When In6AlP5As2 (I4mm) is calculated with PET-OMAD-S (machine-learned potential), the wavenumber of the lowest-lying optical phonon at the Brillouin zone centre (negative if imaginary) is 23.61 cm-1.